Bi2ErO4Cl (P4/mmm); r2SCAN+rVV10; density ρ: 8.74 g cm⁻³; energy relative to the most stable decomposition products: -78 meV atom⁻¹
TiSBr (F-43m), double counting: following, kelvin: 600; PBEsol+DMFT at 600 K; percentage of magnetic-ion-derived states at the poorer edge of the DMFT gap E_g, reported as 0 if E_g is zero or set by a wide band: 0.0 %
BiCd2I7 (C2); r2SCAN+rVV10; density ρ: 4.59 g cm⁻³; energy relative to the most stable decomposition products: 76 meV atom⁻¹; E_coh per atom: 2.09 eV/atom
RbBOF2 (Pnma); r2SCAN; calculated E_gap: 6.20 eV